Computed values

| Crystal | Theory | d(Zn-O) to the leaving ligand in the reactant [Å] | Total Wiberg-Mayer bond index to the leaving ligand | Relaxed force constant of the dissociating bond [N/m] | Atoms-in-molecules (AIM) charge on the leaving ligand in the reactant [e] | De (frozen fragment geometries) [kJ/mol] |
|---|---|---|---|---|---|---|
| gas-phase reaction ZnCl2(OH2) → ZnCl2 + H2O | PBE0-D3(BJ) | 2.136 | 0.12 | 54 | 0.06 | 71 |